First-principles data

| formula | case | functional | remark | σ$_{DW}$ [mJ/m²] | mean barrier for sideways motion of the flat domain wall by one step [mJ/m²] |
|---|---|---|---|---|---|
| (11$\bar{2}$0) 180° domain wall in wurtzite Al$_{0.667}$Lu$_{0.333}$N | armchair IDB, one random alloy configuration, 240 sites | r2SCAN+rVV10 | not checked against measurements | 235 | 168 |